DFT results

BiNbO6Pb2 (space group Pmm2), under 4 GPa
functional: HSE06@PBE
calculated smallest direct gap: 2.104 eV

AsNbO6Pb (space group P312)
functional: DFT (LDA)
calculated smallest direct gap: 1.142 eV

Al3B3N4P2 (space group Amm2)
functional: vdW-DF-cx
calculated smallest direct gap: 1.230 eV

GaS, sheet, -1.5% biaxial strain in its plane
functional: DFT-PBEsol
calculated smallest direct gap: 3.022 eV